Task: estimate the r2SCAN with semicore states result for an In atom (bonded to 6 O at 2.07 to 2.45 Å) in amorphous In-Zn oxide (In:Zn = 2:1) (defect-free, quenched sample 3) (remark: such values missed their lab check, which had only other elements; a learned potential made the glass; the sign means little, as η is near 1).
Answer: ¹¹⁵In nuclear quadrupole coupling constant (C_Q) 223 MHz

Task: estimate the r2SCAN with semicore states result for an In atom (bonded to 5 O at 2.11 to 2.23 Å) in amorphous In-Zn oxide (In:Zn = 5:1) (defect-free, quenched sample 6) (remark: such values missed their lab check, which had only other elements; a learned potential made the glass).
Answer: ¹¹⁵In nuclear quadrupole coupling constant (C_Q) -161 MHz